First-principles data

## GaN(101̄0) with each topmost Ga capped by one NH₂ and each topmost N by one H, etch step *Ga + *NH2 + HCl(g) + H2O(g) → *Ga-Cl + H2O(g) + NH3(g) (HCl turning NH2 into NH3, with H2O as the proton's relay), 0.99 nm² surface cell
r²SCAN+rVV10 results
remark: the saddle covers only a later part of the step
change in the slab's outward dipole per simulation cell on going from the unreacted surface to the saddle point: -0.08 e Å

## bare amorphous Al2O3, etch step CCl4(g) → CCl3 (near the surface, with no covalent bond to it) + Cl (on 1 Al), with the surface's Al-O formed, where the CCl3 is held as a cation (CCl4 breaking its C-Cl bond), 1.11 nm² cell
r²SCAN+rVV10 results
remark: one patch of a glass that a learned potential made
outward supercell dipole with surface-bound products minus that of the starting surface: 0.74 e Å